Calculated properties

1. Ga in place of one Ru atom 2.3 Å below the Ru(10-11) surface: rev-vdW-DF2 vertical offset of Ga above the highest atoms of the clean substrate -2.32 Å, off-center displacement of Ga 0.05 Å, d<sub>min</sub>(Ga–Ru) 2.63 Å, Bader charge on Ga 0.49 e, maximum displacement of the host atoms 0.06 Å